compound	symmetry	method	remark	hole mass (harmonic mean over directions) [m_e]
rhombohedral Bi6O8Se	R-3	HLE16	doubtful	2.171